Calculations on a La2Cr2CSi2(100) slab (space group I4/mmm) (6.0 Å thick film) with r2SCAN (remark: doubtful) yield a work function φ of 3.08 eV.
With SG4, we obtain for tungsten incorporated on the germanium sublattice (W_Ge) in chalcopyrite-type ZGP (1/10 substitution) a ΔE_sub of 2.11 eV.